Crystal  Case  Functional  Remark  Si-Cl distance at the transition state (a bond that the reaction forms) [Å]  Scissile Ge–Cl bond length in the transition structure [Å]  Scissile Si–Ge bond length in the transition structure [Å]
Si0.5Ge0.5(100)-(2×1), with one Cl on each dimer atom  etch step (*Ge)SiCl3 + *Ge-Cl → *Ge + *Ge + SiCl4(g) (SiCl4 leaving, with a neighbour's Cl; once the site has reacted with 2 Cl2), at the Si that starts bonded to Cl at 2.07, Cl at 2.07, Cl at 2.08, Cl at 2.68 and Ge at 2.55 Å, whose 2.55 Å bond breaks, 1.22 nm² cell  r2SCAN+rVV10  includes the strain of a crowded layer; one random arrangement of the alloy  2.27  2.48  3.19